DFT results

1. SrBaB2O5 (P1): DFT (r2SCAN) mean atomic volume 14.7 Å³/atom
2. In4GaP4Bi (Imm2): GFN1-xTB (tight binding) lowest zone-center optical phonon frequency (negative if imaginary) 16.50 cm^-1
3. RuHf2 (I4/mmm): DFT-PBEsol product of resistivity and electron mean free path in the ab plane 7.997 10⁻¹⁶ Ω m², ρ0λ along c 19.96 10⁻¹⁶ Ω m²
4. Al4LuY3 (Im-3m): PET-OMat-S (machine-learned potential) modulus of rigidity (Hill average) 31.81 GPa, polycrystalline Young's modulus (Hill) 82.08 GPa, highest zone-center phonon frequency of the computed cell 280.3 cm^-1, energy of mixing ΔE_mix (reference states: YAl and LuAl, both in space group Pm-3m) 2.389 meV/atom, VRH Poisson's ratio 0.290
5. Sr9P5N (Cm): BLYP (remark: doubtful: it includes the strain energy of another functional's geometry) formation energy from the elements -1.19 eV/atom
6. BaAuSn2Ge (I4mm): SevenNet-l3i5 (machine-learned potential) formation energy from the elements -0.50 eV/atom
7. ThSrBr6 (R-3), biaxially strained by +2% in the (0001) plane: DFT-PBEsol (remark: without LO-TO splitting) highest optical phonon frequency at Γ 186 cm^-1
8. Sn3Si2 (R-3m): DFT-PBEsol lowest zone-center optical phonon frequency (negative if imaginary) 30.38 cm^-1
9. Zr2Ru (I4/mmm): LDA (VWN) mean density of states in a window of roughly ±0.2 eV centred on EF 0.988 states/eV per atom, average Fermi velocity 3.274 10⁵ m/s
10. AlGaCu2Se2S2 (P1): DFT (r2SCAN) mean atomic volume 20.0 Å³/atom
11. GeSnS2Se2 (Pm): hybrid DFT (HSE06) computed bandgap energy 1.02 eV
12. ScYRb2S4 (P-3m1): DFT (r2SCAN) computed bandgap energy 2.41 eV
13. ScAgZnAl (F-43m): DFT-PBEsol (remark: without LO-TO splitting) highest optical phonon frequency at Γ 241 cm^-1
14. Ru2Sc3Zn (P4/mmm): hybrid DFT (HSE06) mean density of states in a window of roughly ±0.2 eV centred on EF 0.547 states/eV per atom
15. Al2YLa (P4/mmm): DFT (r2SCAN) ρ0λ along c 27.47 10⁻¹⁶ Ω m²
16. Pt7Cu (Fm-3m): AM05 formation energy from the elements -0.07 eV/atom
17. Hg3CdSe4 (R3m), at a pressure of 0.5 GPa: DFT (r2SCAN) lowest zone-center optical phonon frequency (negative if imaginary) 17.75 cm^-1
18. Sn4SrSe5 (Immm): HISS mean atomic volume 28.0 Å³/atom
19. CuAgLa2Si2 (P-6m2): DFT-PBEsol C33 99.83 GPa, C44 48.37 GPa, ħω_p (directional average) 2.318 eV, ħω_p,ab 2.768 eV, bulk resistivity × MFP, directional mean 41.67 10⁻¹⁶ Ω m², product of resistivity and electron mean free path in the ab plane 30.47 10⁻¹⁶ Ω m²
20. RbHS (R3m), at a pressure of 3 GPa: r2SCAN+D3(BJ) enthalpy with the Cmcm phase taken as zero 14.62 meV/atom
21. NbTi (Fd-3m): LAK mean density of states in a window of roughly ±0.2 eV centred on EF 1.941 states/eV per atom, average Fermi velocity 2.940 10⁵ m/s
22. Ga3AlTi2Lu (Fmm2): hybrid DFT (HSE06) mean density of states in a window of roughly ±0.4 eV centred on EF 0.545 states/eV per atom, highest zone-center phonon frequency of the computed cell 355.4 cm^-1, energy of mixing ΔE_mix (reference states: LuTi2Ga4 and LuTi2Al4, both in space group I4/mmm) -2.677 meV/atom
23. Al6Rh4NbTa (I4/mmm): PET-OMat-S (machine-learned potential) modulus of rigidity (Hill average) 86.49 GPa, polycrystalline Young's modulus (Hill) 221.9 GPa, highest zone-center phonon frequency of the computed cell 372.1 cm^-1, energy of mixing ΔE_mix (reference states: NbRh2Al3 and TaRh2Al3, both in space group P4/mmm) 1.839 meV/atom, VRH Poisson's ratio 0.283, polycrystalline longitudinal elastic wave velocity vl 5.967 km/s
24. Al3Ti4 (P6/mmm), under +1.5% shear between [1-100] and [0001]: PBEsol+DMFT largest long-lived d-shell local moment in the paramagnetic state 0.131 Bohr magnetons, largest instantaneous d-shell magnetic moment 1.655 Bohr magnetons, ratio of the quasiparticle effective mass to the band mass 1.192